First-principles data

At the r²SCAN on HSE06 geometries level, Na on Mg's site next to a vacancy of Mg in MgO [Fm-3m] (charge +1, spin 2, about C2v symmetry, nucleus: Na with 6 O at 2.21 to 2.25 Å, part of the defect, 2.25 Å from the atom with the most spin) (remark: the isotropic part lacks core polarization) shows a ²³Na isotropic hyperfine coupling constant of -2.20 MHz and a ²³Na axial hyperfine parameter b (with A∥ = a + 2b) of -0.28 MHz.